First-principles data

cubic ZnAuPdZr (F4̄3m) by r2SCAN -> N(E_F) including spin-orbit coupling 0.58 per eV per atom
hexagonal Au₃Mg₃Sr (P6₃/m) by r2SCAN -> Im ε_inter at ħω = 0.5 eV 88, Im ε_inter at ħω = 0.75 eV 64, Im ε_inter at ħω = 1 eV 39, Im ε_inter at ħω = 1.25 eV 39, Im ε_inter at ħω = 1.5 eV 30, Im ε_inter at ħω = 2 eV 15